Computed values

formula & case & method & remark & result \\
\hline
amorphous-phase Ga₂O₃ & O atom (neighbours Ga at 1.83 Å (which has 4 O), Ga at 1.92 Å (4 O), Ga at 1.98 Å (5 O); 1.82 Å from the defect) at an O vacancy (charge +2; the missing O was bonded to 3 Ga; nearest metals Ga at 2.0 Å, Ga at 2.2 Å, Ga at 2.6 Å, Ga at 3.1 Å and Ga at 3.4 Å), 1 eV broadening, energies calibrated against the measured ZnO peak & r²SCAN with half a core hole & such values missed their lab check; a learned potential made the glass & onset energy of the oxygen K-edge NEXAFS spectrum at the 0.25 Mb level 532.51 eV; centroid energy of the O K-edge absorption spectrum between 528 and 548 eV 539.19 eV; location of the 1st of 3 maxima in the O K-edge absorption cross-section 534.5 eV; position of the 2nd of 3 oxygen K-edge absorption peaks 539.4 eV; O K-edge XANES peak position (peak 3 of 3) 545.4 eV \\
amorphous Ga-Zn oxide (Ga:Zn = 1:5) & O atom (neighbours Zn at 1.82 Å (which has 3 O), Zn at 2.00 Å (4 O), Zn at 2.06 Å (4 O), Zn at 2.16 Å (4 O); 2.46 Å from the defect) at an O vacancy (charge +2; the missing O was bonded to 4 Zn; nearest metals Zn at 2.1 Å, Zn at 2.3 Å, Zn at 2.3 Å, Zn at 2.4 Å and Zn at 2.9 Å), 1 eV broadening, energy scale calibrated to ZnO's measured peak & r²SCAN with a full core hole & such values missed their lab check; a learned potential made the glass & onset energy of the oxygen K-edge NEXAFS spectrum at the 0.25 Mb level 531.57 eV; centroid energy of the O K-edge absorption spectrum between 528 and 548 eV 538.66 eV; location of the 1st of 5 maxima in the O K-edge absorption cross-section 533.3 eV; position of the 2nd of 5 oxygen K-edge absorption peaks 535.2 eV; O K-edge XANES peak position (peak 3 of 5) 537.3 eV; photon energy of the 4th of 5 absorption maxima at the oxygen K edge 542.0 eV \\
a-InGaO (In:Ga = 1:2) & O atom (neighbours Ga at 1.86 Å (which has 4 O), Ga at 1.89 Å (4 O), In at 2.17 Å (6 O)), melt-quench model no. 7, without defects, 1 eV smearing, energy calibration from the experimental ZnO peak position & LAK with a full core hole on r²SCAN geometries & such values missed their lab check; a learned potential made the glass & onset energy of the oxygen K-edge NEXAFS spectrum at the 0.25 Mb level 532.59 eV; centroid energy of the O K-edge absorption spectrum between 528 and 548 eV 538.59 eV; location of the 1st of 3 maxima in the O K-edge absorption cross-section 534.3 eV; position of the 2nd of 3 oxygen K-edge absorption peaks 537.2 eV; O K-edge XANES peak position (peak 3 of 3) 538.7 eV \\
a-GaZnO (Ga:Zn = 5:1) & O atom (neighbours Ga at 1.86 Å (which has 4 O), Ga at 1.89 Å (5 O), Zn at 2.04 Å (4 O)), melt-quench model no. 2, without defects, 1 eV smearing, energy calibration from the experimental ZnO peak position & r²SCAN with half a core hole & such values missed their lab check; a learned potential made the glass & onset energy of the oxygen K-edge NEXAFS spectrum at the 0.25 Mb level 532.59 eV; centroid energy of the O K-edge absorption spectrum between 528 and 548 eV 538.84 eV; location of the 1st of 3 maxima in the O K-edge absorption cross-section 535.3 eV; position of the 2nd of 3 oxygen K-edge absorption peaks 537.5 eV; O K-edge XANES peak position (peak 3 of 3) 540.4 eV \\
a-InGaO (In:Ga = 1:5) & O atom (neighbours Ga at 1.88 Å (which has 4 O), Ga at 1.90 Å (5 O), Ga at 1.91 Å (5 O)), melt-quench model no. 8, without defects, 1 eV smearing, energy calibration from the experimental ZnO peak position & r²SCAN with a full core hole & such values missed their lab check; a learned potential made the glass & onset energy of the oxygen K-edge NEXAFS spectrum at the 0.25 Mb level 533.11 eV; centroid energy of the O K-edge absorption spectrum between 528 and 548 eV 538.39 eV; location of the 1st of 3 maxima in the O K-edge absorption cross-section 535.4 eV; position of the 2nd of 3 oxygen K-edge absorption peaks 538.9 eV; O K-edge XANES peak position (peak 3 of 3) 541.1 eV \\
a-InGaO (In:Ga = 3:1) & O atom (neighbours Ga at 1.86 Å (which has 4 O), In at 2.09 Å (5 O), In at 2.22 Å (5 O); 2.57 Å from the defect) at an O vacancy (charge 0; the missing O was bonded to 3 In and 1 Ga; nearest metals Ga at 1.6 Å, In at 2.0 Å, In at 2.3 Å, In at 2.7 Å and Ga at 3.4 Å), 1 eV broadening, energies calibrated against the measured ZnO peak & r²SCAN with a full core hole & such values missed their lab check; a learned potential made the glass; it may ionize in a larger cell & onset energy of the oxygen K-edge NEXAFS spectrum at the 0.25 Mb level 531.37 eV; centroid energy of the O K-edge absorption spectrum between 528 and 548 eV 537.96 eV; location of the 1st of 3 maxima in the O K-edge absorption cross-section 534.1 eV; position of the 2nd of 3 oxygen K-edge absorption peaks 536.5 eV; O K-edge XANES peak position (peak 3 of 3) 540.5 eV \\
a-InZnO (In:Zn = 1:1) & O atom (of those within 4 Å) whose 1s level changes most at an O vacancy (charge 0) & LAK with a full core hole on r²SCAN geometries & such values missed their lab check; a learned potential made the glass; some sites may ionize in a larger cell; some sites aren't minima in HSE06; some sites include a lasting rearrangement of the glass & mean O K-edge absorption threshold energy over the 7 sites coordinated to 1 In and 3 Zn (defined at 0.25 Mb, 1 eV broadening, energy axis calibrated on the measured ZnO peak) 531.75 eV; 25-site mean of the normalised first moment M1/M0 of the O K-edge XAS (528–548 eV integration window, 1 eV broadening, calibrated against the measured ZnO peak) 538.35 eV; O K-edge absorption centroid (528–548 eV, 1 eV broadening, calibrated to the measured ZnO peak, minimum over 25 sites) 537.93 eV; O K-edge absorption centroid (528–548 eV, 1 eV broadening, calibrated to the measured ZnO peak, maximum over 25 sites) 538.74 eV; 1σ of the O K-edge XANES centroid (N = 25 sites) 0.23 eV; mean O K-edge absorption centroid energy of the 10 O atoms bonded to 2 In and 2 Zn (window 528–548 eV, broadening 1 eV, energy scale calibrated to the measured peak of ZnO) 538.28 eV \\
amorphous Ga-Zn oxide (Ga:Zn = 1:1) & O atom (of a hydroxyl; neighbours Ga at 1.83 Å (which has 4 O), Zn at 2.00 Å (4 O); H at 1.035 Å; 1.04 Å from the defect) at interstitial H (charge +1; as a hydroxyl; nearest metals Ga at 2.3 Å, Zn at 2.3 Å, Ga at 2.4 Å, Ga at 2.6 Å and Zn at 2.8 Å), 1 eV broadening, energy scale calibrated to ZnO's measured peak & r²SCAN with half a core hole & such values missed their lab check; a learned potential made the glass & onset energy of the oxygen K-edge NEXAFS spectrum at the 0.25 Mb level 533.67 eV; centroid energy of the O K-edge absorption spectrum between 528 and 548 eV 540.46 eV; location of the 1st of 3 maxima in the O K-edge absorption cross-section 538.6 eV; position of the 2nd of 3 oxygen K-edge absorption peaks 541.9 eV; O K-edge XANES peak position (peak 3 of 3) 546.9 eV \\
amorphous In-Ga-Zn oxide (In:Ga:Zn = 5:1:3) & O atom (neighbours Ga at 1.80 Å (which has 4 O), In at 2.18 Å (6 O), In at 2.19 Å (6 O)), defect-free, quenched sample 6, 1 eV broadening, energy scale calibrated to ZnO's measured peak & r²SCAN with a full core hole & such values missed their lab check; a learned potential made the glass & onset energy of the oxygen K-edge NEXAFS spectrum at the 0.25 Mb level 531.78 eV; centroid energy of the O K-edge absorption spectrum between 528 and 548 eV 538.06 eV; location of the 1st of 3 maxima in the O K-edge absorption cross-section 534.3 eV; position of the 2nd of 3 oxygen K-edge absorption peaks 537.7 eV; O K-edge XANES peak position (peak 3 of 3) 543.9 eV \\
amorphous In-Ga-Zn oxide (In:Ga:Zn = 2:1:3) & O atom (of a hydroxyl; neighbours Zn at 2.06 Å (which has 4 O), In at 2.08 Å (5 O), Zn at 2.14 Å (5 O); H at 1.037 Å; 1.04 Å from the defect) at interstitial H (charge +1; as a hydroxyl; nearest metals In at 2.4 Å, Zn at 2.4 Å, Zn at 2.5 Å, Zn at 2.6 Å and Zn at 2.7 Å), 1 eV broadening, energy scale calibrated to ZnO's measured peak & r²SCAN with half a core hole & such values missed their lab check; a learned potential made the glass & onset energy of the oxygen K-edge NEXAFS spectrum at the 0.25 Mb level 532.64 eV; centroid energy of the O K-edge absorption spectrum between 528 and 548 eV 540.06 eV; location of the 1st of 2 maxima in the O K-edge absorption cross-section 537.8 eV; position of the 2nd of 2 oxygen K-edge absorption peaks 541.0 eV \\
a-InGaZnO (In:Ga:Zn = 1:1:2) & O atom (neighbours Ga at 1.94 Å (which has 4 O), In at 2.10 Å (5 O), In at 2.16 Å (6 O); 1.68 Å from the defect) at an O vacancy (charge +2; the missing O was bonded to 4 In; nearest metals In at 2.3 Å, In at 2.4 Å, In at 2.4 Å, Zn at 2.8 Å and In at 3.3 Å), 1 eV broadening, energies calibrated against the measured ZnO peak & r²SCAN with half a core hole & such values missed their lab check; a learned potential made the glass; includes a lasting rearrangement of the glass & onset energy of the oxygen K-edge NEXAFS spectrum at the 0.25 Mb level 531.34 eV; centroid energy of the O K-edge absorption spectrum between 528 and 548 eV 538.70 eV; location of the 1st of 3 maxima in the O K-edge absorption cross-section 533.5 eV; position of the 2nd of 3 oxygen K-edge absorption peaks 538.2 eV; O K-edge XANES peak position (peak 3 of 3) 546.6 eV \\
a-InGaZnO₄ (cooling rate 3 K/ps) & O atom (of a hydroxyl; neighbours Zn at 2.10 Å (which has 4 O), In at 2.17 Å (5 O), In at 2.65 Å (6 O); H at 0.974 Å; 0.97 Å from the defect) at interstitial H (charge +1; as a hydroxyl; nearest metals Ga at 2.4 Å, Zn at 2.5 Å, In at 2.6 Å, In at 3.1 Å and Zn at 3.1 Å), 1 eV broadening, energies calibrated against the measured ZnO peak & r²SCAN with a full core hole & such values missed their lab check; a learned potential made the glass & onset energy of the oxygen K-edge NEXAFS spectrum at the 0.25 Mb level 533.54 eV; centroid energy of the O K-edge absorption spectrum between 528 and 548 eV 539.22 eV; location of the 1st of 3 maxima in the O K-edge absorption cross-section 535.9 eV; position of the 2nd of 3 oxygen K-edge absorption peaks 539.2 eV; O K-edge XANES peak position (peak 3 of 3) 546.7 eV \\
a-InGaZnO (In:Ga:Zn = 1:4:1) & O atom (neighbours Ga at 1.86 Å (which has 4 O), Ga at 1.87 Å (4 O), In at 2.18 Å (5 O)), melt-quench model no. 3, without defects, 1 eV smearing, energy calibration from the experimental ZnO peak position & LAK with a full core hole on r²SCAN geometries & such values missed their lab check; a learned potential made the glass & onset energy of the oxygen K-edge NEXAFS spectrum at the 0.25 Mb level 532.80 eV; centroid energy of the O K-edge absorption spectrum between 528 and 548 eV 538.69 eV; location of the 1st of 3 maxima in the O K-edge absorption cross-section 534.4 eV; position of the 2nd of 3 oxygen K-edge absorption peaks 536.1 eV; O K-edge XANES peak position (peak 3 of 3) 546.0 eV \\
a-InZnO (In:Zn = 5:1) & O atom (neighbours In at 2.05 Å (which has 4 O), In at 2.15 Å (5 O), In at 2.25 Å (5 O), In at 2.38 Å (6 O); 2.63 Å from the defect) at an O vacancy (charge +2; the missing O was bonded to 2 In and 2 Zn; nearest metals Zn at 2.3 Å, In at 2.4 Å, In at 2.4 Å, Zn at 2.7 Å and In at 3.8 Å), 1 eV broadening, energies calibrated against the measured ZnO peak & r²SCAN with a full core hole & such values missed their lab check; a learned potential made the glass & onset energy of the oxygen K-edge NEXAFS spectrum at the 0.25 Mb level 531.11 eV; centroid energy of the O K-edge absorption spectrum between 528 and 548 eV 538.23 eV; location of the 1st of 3 maxima in the O K-edge absorption cross-section 533.0 eV; position of the 2nd of 3 oxygen K-edge absorption peaks 538.2 eV; O K-edge XANES peak position (peak 3 of 3) 540.7 eV \\
amorphous Ga-Zn oxide (Ga:Zn = 1:2) & O atom (neighbours Ga at 1.96 Å (which has 4 O), Zn at 2.02 Å (4 O), Ga at 2.07 Å (4 O), Zn at 2.10 Å (4 O); 2.48 Å from the defect) at an O vacancy (charge +2; the missing O was bonded to 1 Ga and 3 Zn; nearest metals Ga at 2.1 Å, Zn at 2.3 Å, Zn at 2.4 Å, Zn at 2.5 Å and Zn at 3.2 Å), 1 eV broadening, energy scale calibrated to ZnO's measured peak & r²SCAN with half a core hole & such values missed their lab check; a learned potential made the glass & onset energy of the oxygen K-edge NEXAFS spectrum at the 0.25 Mb level 532.27 eV; centroid energy of the O K-edge absorption spectrum between 528 and 548 eV 538.62 eV; location of the 1st of 3 maxima in the O K-edge absorption cross-section 534.5 eV; position of the 2nd of 3 oxygen K-edge absorption peaks 536.3 eV; O K-edge XANES peak position (peak 3 of 3) 543.4 eV \\
a-InGaZnO (In:Ga:Zn = 1:3:6) & O atom (neighbours Ga at 1.96 Å (which has 4 O), Ga at 1.98 Å (4 O), Zn at 1.98 Å (4 O), Zn at 2.24 Å (4 O); 2.81 Å from the defect) at an O vacancy (charge +2; the missing O was bonded to 2 Ga and 2 Zn; nearest metals Zn at 2.1 Å, Ga at 2.5 Å, Zn at 2.5 Å, Ga at 3.3 Å and Ga at 3.3 Å), 1 eV broadening, energies calibrated against the measured ZnO peak & r²SCAN with a full core hole & such values missed their lab check; a learned potential made the glass; includes a lasting rearrangement of the glass & onset energy of the oxygen K-edge NEXAFS spectrum at the 0.25 Mb level 532.46 eV; centroid energy of the O K-edge absorption spectrum between 528 and 548 eV 538.49 eV; location of the 1st of 3 maxima in the O K-edge absorption cross-section 534.1 eV; position of the 2nd of 3 oxygen K-edge absorption peaks 537.4 eV; O K-edge XANES peak position (peak 3 of 3) 545.5 eV \\
amorphous In-Ga-Zn oxide (In:Ga:Zn = 1:2:1) & O atom (neighbours Ga at 1.85 Å (which has 4 O), Zn at 1.88 Å (4 O), In at 2.09 Å (5 O)), defect-free, quenched sample 8, rearranged to a lower form, 1 eV broadening, energy scale calibrated to ZnO's measured peak & r²SCAN with a full core hole & such values missed their lab check; a learned potential made the glass & onset energy of the oxygen K-edge NEXAFS spectrum at the 0.25 Mb level 532.15 eV; centroid energy of the O K-edge absorption spectrum between 528 and 548 eV 538.49 eV; location of the 1st of 4 maxima in the O K-edge absorption cross-section 534.4 eV; position of the 2nd of 4 oxygen K-edge absorption peaks 536.4 eV; O K-edge XANES peak position (peak 3 of 4) 539.9 eV; photon energy of the 4th of 4 absorption maxima at the oxygen K edge 545.2 eV \\
amorphous In-Zn oxide (In:Zn = 1:5) & O atom (of a hydroxyl; neighbours Zn at 2.04 Å (which has 4 O), Zn at 2.05 Å (4 O), In at 2.14 Å (5 O); H at 0.979 Å; 0.98 Å from the defect) at interstitial H (charge +1; as a hydroxyl; nearest metals In at 2.5 Å, Zn at 2.5 Å, Zn at 2.6 Å, Zn at 2.8 Å and Zn at 2.8 Å), 1 eV broadening, energy scale calibrated to ZnO's measured peak & r²SCAN with a full core hole & such values missed their lab check; a learned potential made the glass; includes a lasting rearrangement of the glass & onset energy of the oxygen K-edge NEXAFS spectrum at the 0.25 Mb level 533.62 eV; centroid energy of the O K-edge absorption spectrum between 528 and 548 eV 539.60 eV; location of the 1st of 2 maxima in the O K-edge absorption cross-section 536.0 eV; position of the 2nd of 2 oxygen K-edge absorption peaks 538.6 eV \\
a-GaZnO (Ga:Zn = 2:1) & O atom (neighbours Ga at 1.86 Å (which has 4 O), Ga at 1.90 Å (4 O), Zn at 2.08 Å (4 O), Zn at 2.11 Å (4 O)), melt-quench model no. 2, without defects, 1 eV smearing, energy calibration from the experimental ZnO peak position & r²SCAN with a full core hole & such values missed their lab check; a learned potential made the glass & onset energy of the oxygen K-edge NEXAFS spectrum at the 0.25 Mb level 532.98 eV; centroid energy of the O K-edge absorption spectrum between 528 and 548 eV 538.92 eV; location of the 1st of 3 maxima in the O K-edge absorption cross-section 534.5 eV; position of the 2nd of 3 oxygen K-edge absorption peaks 537.0 eV; O K-edge XANES peak position (peak 3 of 3) 545.5 eV \\
a-InGaO (In:Ga = 2:1) & O atom (neighbours Ga at 1.80 Å (which has 4 O), In at 2.07 Å (5 O), In at 2.32 Å (5 O)), melt-quench model no. 3, without defects, 1 eV smearing, energy calibration from the experimental ZnO peak position & LAK with a full core hole on r²SCAN geometries & such values missed their lab check; a learned potential made the glass & onset energy of the oxygen K-edge NEXAFS spectrum at the 0.25 Mb level 531.49 eV; centroid energy of the O K-edge absorption spectrum between 528 and 548 eV 538.66 eV; location of the 1st of 4 maxima in the O K-edge absorption cross-section 533.3 eV; position of the 2nd of 4 oxygen K-edge absorption peaks 537.4 eV; O K-edge XANES peak position (peak 3 of 4) 539.6 eV; photon energy of the 4th of 4 absorption maxima at the oxygen K edge 545.8 eV \\
amorphous In-Ga-Zn oxide (In:Ga:Zn = 5:1:6) & O atom (neighbours In at 2.02 Å (which has 5 O), In at 2.08 Å (5 O), In at 2.17 Å (6 O), In at 2.58 Å (6 O)), defect-free, quenched sample 6, 1 eV broadening, energy scale calibrated to ZnO's measured peak & r²SCAN with a full core hole & such values missed their lab check; a learned potential made the glass & onset energy of the oxygen K-edge NEXAFS spectrum at the 0.25 Mb level 531.21 eV; centroid energy of the O K-edge absorption spectrum between 528 and 548 eV 538.29 eV; location of the 1st of 2 maxima in the O K-edge absorption cross-section 532.9 eV; position of the 2nd of 2 oxygen K-edge absorption peaks 539.4 eV \\
a-InGaZnO (In:Ga:Zn = 3:1:2) & O atom (neighbours Zn at 1.97 Å (which has 4 O), Zn at 1.99 Å (4 O), In at 2.14 Å (6 O), In at 2.21 Å (5 O)), melt-quench model no. 5, without defects, 1 eV smearing, energy calibration from the experimental ZnO peak position & r²SCAN with a full core hole & such values missed their lab check; a learned potential made the glass & onset energy of the oxygen K-edge NEXAFS spectrum at the 0.25 Mb level 532.18 eV; centroid energy of the O K-edge absorption spectrum between 528 and 548 eV 538.22 eV; location of the 1st of 2 maxima in the O K-edge absorption cross-section 534.0 eV; position of the 2nd of 2 oxygen K-edge absorption peaks 537.0 eV \\
a-InGaZnO (In:Ga:Zn = 1:3:2) & O atom (neighbours Ga at 1.85 Å (which has 4 O), Zn at 2.07 Å (5 O), In at 2.09 Å (5 O); 2.43 Å from the defect) at an O vacancy (charge +2; the missing O was bonded to 1 In and 2 Ga; nearest metals Ga at 2.4 Å, In at 2.5 Å, Ga at 2.5 Å, Zn at 2.9 Å and Zn at 3.3 Å), 1 eV broadening, energies calibrated against the measured ZnO peak & LAK with a full core hole on r²SCAN geometries & such values missed their lab check; a learned potential made the glass & onset energy of the oxygen K-edge NEXAFS spectrum at the 0.25 Mb level 531.50 eV; centroid energy of the O K-edge absorption spectrum between 528 and 548 eV 538.28 eV; location of the 1st of 3 maxima in the O K-edge absorption cross-section 533.6 eV; position of the 2nd of 3 oxygen K-edge absorption peaks 535.1 eV; O K-edge XANES peak position (peak 3 of 3) 539.4 eV \\
a-InGaZnO (In:Ga:Zn = 1:1:4) & O atom (of those within 4 Å) whose 1s level changes most at an O vacancy (charge 0) & r²SCAN with a full core hole & such values missed their lab check; a learned potential made the glass; some sites may ionize in a larger cell; some sites include a lasting rearrangement of the glass & O K-edge onset (σ = 0.25 Mb, 1 eV broadening, calibrated to expt. ZnO peak, avg. of 25 sites) 531.87 eV; lower end of the range of oxygen K-edge onsets across 25 sites (defined at 0.25 Mb, 1 eV spectral broadening, energy axis calibrated with the measured ZnO peak) 531.25 eV; photon energy at which the O K-edge absorption cross-section rises to 0.25 Mb (highest of 25 sites, 1 eV broadening, calibrated on the experimental ZnO peak) 532.68 eV; O K-edge NEXAFS onset scatter (1σ, N = 25 sites) 0.38 eV; mean O K-edge absorption threshold energy over the 5 sites coordinated to 1 Ga and 3 Zn (defined at 0.25 Mb, 1 eV broadening, energy axis calibrated on the measured ZnO peak) 532.25 eV; mean O K-edge absorption threshold energy over the 3 sites coordinated to 2 In and 2 Zn (defined at 0.25 Mb, 1 eV broadening, energy axis calibrated on the measured ZnO peak) 531.58 eV \\